HfC [Fm-3m], dissolved Ni, rich limits set by the pure elements or spontaneous vacancies, ignoring other compounds / PBEsol on r2SCAN geometries (remark: the same calculation in r2SCAN missed its lab check) / equilibrium activation energy for diffusion by the C vacancy mechanism, relative to its most stable site (Hf-rich limit): 2.83 eV / activation energy for C-vacancy-mediated diffusion at equilibrium under C-rich conditions, referenced to the most stable site: 4.05 eV
ZrC [Fm-3m], dissolved Si, rich limits set by the pure elements or spontaneous vacancies, ignoring other compounds / optB86b-vdW on r2SCAN geometries (remark: the same calculation in r2SCAN missed its lab check) / equilibrium activation energy for diffusion by the C vacancy mechanism, relative to its most stable site (Zr-rich limit): 2.54 eV / activation energy for C-vacancy-mediated diffusion at equilibrium under C-rich conditions, referenced to the most stable site: 3.73 eV